First-principles data

Compound, Symmetry, Case, Theory, Remark, Result
Cu3Ga3O4S2, P-1, -, r2SCAN, doubtful: it includes the strain energy of another functional's geometry, ΔE_f -1.10 eV per atom
Cu3In4Ni5, P2/m, "aluminum on the indium site (next to 3 Cu and 7 Ni), 1 of 8 replaced", r2SCAN-L, -, energy of substitution -1.11 eV
B20 PtAl, P213, "Mg substituting for Al, 12.5% Mg", r2SCAN+SOC, -, DOS near E_F (about ±0.4 eV) 0.301 states/eV per atom
HfTi3C2N2, P4mm, "V substituting for Ti (site 1 of 3), 1 in 12", PBEsol+DMFT, -, largest persistent d-electron local moment in the paramagnet 0.930 μ_B; maximum equal-time d-shell moment 1.979 μ_B
AlMn2Zn, P4/mmm, -, PBEsol, -, volume per atom 12.7 Å³ per atom
AlBN2, P-4m2, "(100) surface, 9.8 Å film", LAK, -, calculated minimum direct band gap 2.924 eV
AlGaIn4P6, P3m1, "neutral phosphorus monovacancy (site 4 of 6), 48-atom simulation cell, with respect to the elemental phases", PBEsol, -, E_form 3.06 eV
CaGe3V, P63/mmc, -, LDA, -, DOS near E_F (about ±0.2 eV) 0.388 states/eV per atom
FeTa5, P4/mmm, "(101) surface, 6.0 Å thick", r2SCAN, -, surface formation energy 2.97 J/m2
Mo3P6Sb2W, Cm, -, PET-OMAD-S (machine-learned potential), -, arithmetic mean of the Voigt and Reuss shear moduli 92.88 GPa; aggregate Young's modulus Y (VRH) 234.7 GPa; ω_max(Γ) of the simulation cell 438.7 cm-1; isotropic Poisson ratio (VRH) 0.264; polycrystalline longitudinal sound velocity 6.093 km s⁻¹; shear sound speed (polycrystalline) 3.452 km s⁻¹
CdO, -, "(110) slab, thickness ~11 Å, Mg replacing the outermost Cd atoms", HSE03, -, calculated minimum direct band gap 2.216 eV
CdSn4Se5, -, "(001) film, about 15 Å thick ({100} on the underlying cubic axes), with S for the outermost Se", vdW-DF3-opt1, -, DOS near E_F (about ±0.2 eV) 0.149 states/eV per atom
Ag3Al5, P4mm, "Cd substituting for Al (site 5 of 5), 1 in 20", PBEsol, -, energy of substitution 0.20 eV
Na3Ba3As2Bi, P-62m, -, PET-OMat-S (machine-learned potential), without LO-TO splitting, ω_max(Γ) 174 cm-1
AlLuPd, P-62m, "(10-10) surface, 12.4 Å thick", PBEsol, -, surface formation energy 1.73 J/m2
CaN4Zr3, P63/mmc, "neutral nitrogen monovacancy (next to 6 Zr), 48-atom simulation cell, with respect to the elemental phases", PBEsol, -, E_form 3.42 eV
N2TeU2, I4/mmm, "(101) surface, 3.7 Å thick", r2SCAN, -, DOS near E_F (about ±0.2 eV) 0.473 states/eV per atom; near-E_F spin polarization 100 %; maximum site-projected spin moment 1.965 μ_B
S10Sn2Ti2Zr, P3m1, "phosphorus on the sulfur site (site 6 of 10), 1 of 30 replaced", rVV10, -, energy of substitution 2.16 eV
V3C, Pnma, "(010) surface, 9.8 Å film", r2SCAN, -, mean nearest-neighbour distance 2.053 Å; film thickness t from the outermost nuclear positions 8.742 Å; smallest interatomic separation 1.975 Å
Ge3NiTi4, I4/mcm, -, HSE06, -, calculated E_g 0.00 eV
Ba2PdSr, Immm, -, rMGGAC, -, DOS near E_F (about ±0.4 eV) 0.770 states/eV per atom
Au2CoCu3Sn6, P3m1, "neutral tin monovacancy (site 3 of 6), 36-atom supercell", HISS, -, DOS near E_F (about ±0.4 eV) 0.320 states/eV per atom
TiTa2Mo3, P4/mmm, "(110) surface, 9.0 Å film", LDA, -, WF 4.48 eV
BaI2O6, C2/c, "(110) surface, 12.3 Å thick", sX-LDA, -, ionization potential (IP) 7.64 eV
Al10As5P3Sb2, Pm, -, PET-OMat-S (machine-learned potential), -, volume per atom 19.0 Å³ per atom
AgAuZr2, P4/mmm, "(110) surface, 4.3 Å thick", HSEsol+SOC, -, WF 3.71 eV
Mn2FeNi, I-4m2, "W substituting for Mn (site 1 of 2), 1 in 16", r2SCAN, -, a 3.616 Å; cell length c 7.849 Å; ⟨d⟩ from the doped site to its 12 NNs 2.631 Å; volumetric strain based on volume per atom -0.250 %
Cs2F6H3Tl, C2/m, -, optPBE-vdW, doubtful, electron effective mass m* 3.01 m0
Ga4Te2SeS, -, "neutral Ga vacancy (site 5 of 8) in a sheet, 32-atom cell, from the pure elements", r2SCAN+D3(BJ), doubtful: it includes the strain energy of another functional's geometry, E_form 2.56 eV
GaInTe, P3m1, -, WC+SOC, -, DOS near E_F (about ±0.2 eV) 0.331 states/eV per atom; ⟨v_F⟩ 7.904 10⁵ m/s
BGe2Ru2Sr, P4/mmm, "neutral boron monovacancy, 24-atom supercell", PBEsol, -, DOS near E_F (about ±0.4 eV) 0.324 states/eV per atom
LiPSr, P4/nmm, "neutral lithium monovacancy, 24-atom simulation cell, with respect to the elemental phases", r2SCAN, -, E_form 1.98 eV